Crystal  Case  Method  Remark  O 1s core-level binding energy shift relative to the O average in the defect-free film [eV]
non-crystalline In–Ga–Zn oxide with [In]:[Ga]:[Zn] = 4:2:3  O atom (neighbours Ga at 1.82 Å (which has 4 O), In at 2.06 Å (5 O), In at 2.15 Å (5 O)), non-defective cell, melt-quench realization 4  HSE06 ΔSCF on r2SCAN geometries  not checked against measurements; a learned potential made the glass  0.11
amorphous InGaZnO4  O atom (neighbours In at 2.08 Å (which has 5 O), In at 2.12 Å (4 O), In at 2.38 Å (4 O); H at 2.25 Å; 2.16 Å from the defect) at an O vacancy holding one H (charge -1; as H on metal; the missing O was bonded to 3 In and 1 Ga; nearest metals In at 1.6 Å, In at 1.8 Å, In at 2.2 Å, Zn at 3.5 Å and Ga at 3.6 Å)  LAK ΔSCF on r2SCAN geometries  not checked against measurements; a learned potential made the glass; metals trap two of the electrons, and in HSE06 such forms are almost never as stable as charge +1; without the cell's charged background, about 0.2 eV higher per unit of positive charge  -1.27